Calculated properties

When LiMg$_2$Pt (#225) is calculated with DFT (PBEsol), the lowest zone-center optical phonon frequency (negative if imaginary) is 162.4 cm^-1. We ran rigid-ion Morse (force field) on ZnCr2O4 (I41/amd) (remark: doubtful) and found that its lowest zone-center optical phonon frequency (negative if imaginary) is 161.0 cm^-1. We ran DFT (PBEsol) on Ag$_2$In$_3$ (#12) and found that its lowest zone-center optical phonon frequency (negative if imaginary) is 33.89 cm^-1. We ran DFT-LDA on HfAg (#129) and found that its lowest zone-center optical phonon frequency (negative if imaginary) is 127.9 cm^-1.